Computed values

Crystal & Symmetry & Method & Result \\
\hline
BaP$_3$ & C2/m & r2SCAN meta-GGA & average phonon frequency ⟨ω⟩ 221 cm-1; θ$_D$ (from mean phonon frequency) 423 K; largest frequency gap in the phonon band structure 32 cm-1; energy of zero-point lattice vibrations 41.0 meV per atom; specific heat c$_v$ at 298 K 0.385 kJ/(kg K) \\
rhombohedral LaGaO$_3$ & R$\bar{3}$c & r2SCAN meta-GGA & mean phonon frequency ⟨ω⟩ for La atoms 130 cm-1; mean phonon frequency ⟨ω⟩ for Ga atoms 244 cm-1; mean phonon frequency ⟨ω⟩ for O atoms 397 cm-1 \\